{"compound": "fcc Ir Σ3(111)[11̄0] symmetric tilt GB (coherent twin) with Mn solute", "system": "taking the place of iridium atoms, 3.12 solute atoms per square nanometre", "method": "LDA + Landauer transport", "remark": "the same calculation in r2SCAN missed its lab check on pure metals' clean boundaries; what a magnetic solute adds depends strongly on the functional; may not be converged", "specific resistance added to the clean boundary's [fΩ m²]": 0.127, "specific resistance [fΩ m²]": 0.223, "mean electron reflection probability [%]": 30.0, "Landauer conductance per area [×10¹⁵ S/m²]": 1.345}